According to GW (G₀W₀@r2SCAN), Sr2ZrTiO6 in P4/mmm has a threshold energy for strong absorption (10 per micrometer) of 4.856 eV, a 589 nm reflectivity of 12.55 %, a n(589 nm) of 2.097, a k (589 nm) of 0.000, a n(193 nm) of 1.944 and a k (193 nm) of 0.816.
At the LAK level, Rb2ZrClBr5 in I4mm shows a threshold energy for strong absorption (10 per micrometer) of 3.641 eV, a 589 nm reflectivity of 10.32 %, a n(589 nm) of 1.946, a k (589 nm) of 0.000, a n(193 nm) of 2.010 and a k (193 nm) of 0.701.